Simulation summary

theta-Al2O3 (space group C2/m), N on O's site next to a vacancy of O, charge 0, spin 1/2, on the O site with 3 Al at a mean 1.83 Å and the O site with 4 Al at a mean 1.93 Å, about Cs symmetry, nucleus: O with 3 Al at 1.76 to 1.88 Å, 3.19 Å from the atom with the most spin, mean of 2 alike by r2SCAN on HSE06 geometries (remark: this charge is never the stable one; in a test radical the isotropic part was over 25% off the all-electron value) -> isotropic part of the ¹⁷O hyperfine tensor -13.9 MHz, uniaxial hyperfine constant b of the oxygen-17 nucleus (A∥ = a + 2b) -2.84 MHz
monoclinic HfO2, Nb_Hf–La_Hf complex, charge +2, spin 1, about C1 symmetry, nucleus: O with 1 O at 2.09 Å and 4 Hf at 2.20 to 2.51 Å, 8.06 Å from the atom with the most spin by r2SCAN on HSE06 geometries (remark: in a test radical the isotropic part was over 25% off the all-electron value) -> isotropic part of the ¹⁷O hyperfine tensor -47.5 MHz, uniaxial hyperfine constant b of the oxygen-17 nucleus (A∥ = a + 2b) -37.0 MHz
monoclinic ZrO2 (space group P21/c), Ge on Zr's site next to a vacancy of O, charge +1, spin 1/2, on the O site with 3 Zr at a mean 2.09 Å, about C1 symmetry, nucleus: O with 3 Zr at 2.10 to 2.20 Å, 2.45 Å from the atom with the most spin by PBEsol on HSE06 geometries (remark: this charge is never the stable one) -> isotropic part of the ¹⁷O hyperfine tensor -18.1 MHz, uniaxial hyperfine constant b of the oxygen-17 nucleus (A∥ = a + 2b) -6.01 MHz, net spin within the atom's Voronoi cell 0.047 electrons